First-principles data

## bare InAs(110) surface, In atom (in C2H6In; bonded to 2 C, and to As of the surface) of the adsorbed product of the step InMe3 → InMe2* + Me*, coverage 0.64 per nm²
r2SCAN on r2SCAN+rVV10 geometries results
remark: the product may have lower forms
In Bader charge (ground state): 1.06 e
Q<sub>Bader</sub> of In (final state, incl. core-hole charge): 1.26 e
adsorbate's uptake of Bader electrons in response to core ionisation (overstates the charge transfer): 0.51

## Ti3SiC2 (space group P63/mmc), In on Ti's site, the lowest of the inequivalent sites
r²SCAN results
partial charge on indium from Bader analysis: 0.88 e
local magnetic moment on In: 0 μ_B
relaxation volume: 6.8 Å³
minimum In-C distance: 2.36 angstrom
minimum In-Si distance: 2.77 angstrom

## additional indium atom in the amorphous CaMgSi<sub>2</sub>O<sub>6</sub> matrix, charge +1, mean over cells
r²SCAN results
remark: a learned potential made the glass
Bader charge of In at the transition state of migration: 0.82 e
M<sub>tot</sub> at the migration TS: 0.0 μ_B
nearest-neighbour distance of In at the migration saddle point: 2.23 angstrom
glass strain energy at the top of the migration barrier: 2.72 eV

## indium in place of an titanium atom in amorphous TiB<sub>2</sub>, mean over sites
r²SCAN results
remark: a learned potential made the glass
atoms-in-molecules (AIM) charge on In: 0.64 e
In Bader volume: 15.1 Å³
magnetic moment of In: 0 μ_B
shortest interatomic distance from In: 2.38 angstrom

## tetragonal N<sub>5</sub>Ta<sub>4</sub> (space group I4/m), In diffusing interstitially
r²SCAN results
QTAIM (Bader) net atomic charge of In at the saddle point: 1.74 e
magnetic moment of In at the transition state: 0 μ_B
relaxation volume at the saddle point: 18.5 Å³
nearest indium-nitrogen distance at the transition state: 2.20 angstrom

## trigonal W<sub>2</sub>C (tungsten semicarbide) (space group P-31m), In<sub>i</sub>
r²SCAN results
partial charge on indium from Bader analysis: 0.36 e
local magnetic moment on In: 0 μ_B
relaxation volume: 18.7 Å³
minimum In-C distance: 2.34 angstrom
minimum In-W distance: 2.56 angstrom